Crystal	System	Method	Remark	Result
the reaction C2H5* → C2H4* + H* on Si-terminated hexagonal MoSi2(10-11)	-	rev-vdW-DF2	this method missed its lab check; the surface itself rearranges	activation barrier from the adsorbed reactant 1.30 eV
elementary step CH3OH* + * → CH3* + OH* on Mo(111)	-	rev-vdW-DF2	this method missed its lab check	activation barrier from the adsorbed reactant 0.96 eV; energy of the transition state relative to the gas-phase reactant 0.06 eV
reaction Al(N(CH3)2)(EtCp)* → Al(EtCp)* + N(CH3)2* on Al/Co-terminated CoAl(110)	-	r2SCAN+rVV10//rev-vdW-DF2	the same calculation in rev-vdW-DF2 missed its lab check; the slab's lower magnetic state isn't used	activation barrier from the adsorbed reactant 1.07 eV
splitting of chemisorbed CH2CHCHCH2 into adsorbed CH2CHCHCH and a hydrogen adatom on Si-terminated C54-type TiSi2(111)	-	rev-vdW-DF2	this method missed its lab check	activation barrier from the adsorbed reactant 0.96 eV; energy of the transition state relative to the gas-phase reactant -0.26 eV
reaction Rh(CH3C(O)CHC(CH2)O)(acac)* → Rh(acac)* + CH3C(O)CHC(CH2)O* on Rh(111) precovered with 2.5 I per nm²	1.57 nm² cell, acac: acetylacetonate	RPBE//rev-vdW-DF2	DFT didn't follow the whole path	activation barrier from the adsorbed reactant 1.00 eV; reverse activation barrier from the separately adsorbed products 0.96 eV
decomposition of surface-bound NH2NH to surface-bound NH2N and hydrogen adatom on Ru(10-11)	-	optB88-vdW//rev-vdW-DF2	the same calculation in rev-vdW-DF2 missed its lab check	activation barrier from the adsorbed reactant 1.33 eV
reaction AlH2(Cp)* → AlH2* + (Cp)* on Al-terminated θ-CuAl2(001)	-	rev-vdW-DF2	this method missed its lab check	activation barrier from the adsorbed reactant 0.23 eV; energy of the transition state relative to the gas-phase reactant -1.52 eV
surface decomposition of Ir(CH2CCH2)* to Ir* + CH2CCH2* over Ir(211)	-	optB88-vdW//rev-vdW-DF2	the same calculation in rev-vdW-DF2 missed its lab check	activation barrier from the adsorbed reactant 0.84 eV